Computed values

Q: What does PBEsol ΔSCF on r²SCAN+rVV10 geometries give for a surface Ta atom (bonded to 6 N; 1.2 Å below the surface's top heavy atom; one of 12 alike) of θ-TaN(0001), with a full layer of NH in the places of the next N (remark: its lab check passed, but had no case like this; an idealized termination; the slab is probably too thin, so it may be 0.4 eV off)?
A: The core-level Ta 4f7/2 binding-energy shift (relative to the substrate's own line) is -1.16 eV.